First-principles data

Cu2InS3 in Fdd2, neutral Cu vacancy, Cu-rich
functional: DFT (r2SCAN)
E<sub>f</sub>: 1.5 eV

Ba<sub>4</sub>KO<sub>5</sub> in Immm, orthorhombic, neutral O monovacancy (V<sub>O</sub>), O-rich
functional: r²SCAN+rVV10
E<sub>f</sub>: 0.8 eV

Ti<sub>6</sub>CuN<sub>4</sub> in R-3m, rhombohedral, neutral N monovacancy (V<sub>N</sub>), N-rich
functional: DFT (r2SCAN)
E<sub>f</sub>: 3.7 eV

AlAuLu in Pnma, orthorhombic, neutral Al monovacancy (V<sub>Al</sub>), Al-rich
functional: DFT (r2SCAN)
E<sub>f</sub>: 2.0 eV

Bi2In2Te5 in P-3m1, neutral Te vacancy, Te-rich
functional: r²SCAN+rVV10
E<sub>f</sub>: 0.2 eV

Tl<sub>5</sub>Ho<sub>3</sub> in Cmcm, orthorhombic, neutral Tl monovacancy (V<sub>Tl</sub>), Tl-rich
functional: DFT (r2SCAN)
E<sub>f</sub>: 0.6 eV

Ni<sub>3</sub>Fe<sub>4</sub> in P-1, triclinic, neutral Ni monovacancy (V<sub>Ni</sub>), Ni-rich
functional: DFT (r2SCAN)
E<sub>f</sub>: 2.0 eV

Al<sub>3</sub>Zr<sub>3</sub>N in Fd-3m, cubic, neutral N monovacancy (V<sub>N</sub>), N-rich
functional: DFT (r2SCAN)
E<sub>f</sub>: 3.9 eV

CdNa<sub>2</sub>SiO<sub>4</sub> in Pc, monoclinic, neutral O monovacancy (V<sub>O</sub>), O-rich
functional: DFT (r2SCAN)
E<sub>f</sub>: 4.8 eV

Sn<sub>2</sub>K<sub>2</sub>Se<sub>5</sub> in C2/c, monoclinic, neutral Se monovacancy (V<sub>Se</sub>), Se-rich
functional: r²SCAN+rVV10
E<sub>f</sub>: 1.2 eV

HgAg<sub>2</sub>SiSe<sub>3</sub>S in Cm, monoclinic, neutral Ag monovacancy (V<sub>Ag</sub>), Ag-rich
functional: DFT (r2SCAN)
E<sub>f</sub>: 0.4 eV

ordered Cd<sub>0.75</sub>Zn<sub>0.25</sub>Te in P-43m, cubic, neutral Cd monovacancy (V<sub>Cd</sub>), Cd-rich
functional: r²SCAN+rVV10
E<sub>f</sub>: 2.7 eV

Ta<sub>3</sub>ZrC<sub>4</sub> in Pm-3m, cubic, neutral C monovacancy (V<sub>C</sub>), C-rich
functional: DFT (r2SCAN)
E<sub>f</sub>: 0.6 eV

SrFeTeO6 in C2, neutral Te vacancy, Te-rich
functional: r²SCAN+U
E<sub>f</sub>: 8.1 eV

beta-Ga2O3 in C2/m, neutral O vacancy, O-rich
functional: DFT (r2SCAN)
E<sub>f</sub>: 4.3 eV

MnMg<sub>2</sub>F<sub>6</sub> in P4<sub>2</sub>/mnm, tetragonal, neutral Mn monovacancy (V<sub>Mn</sub>), Mn-rich
functional: r²SCAN+rVV10
E<sub>f</sub>: 5.0 eV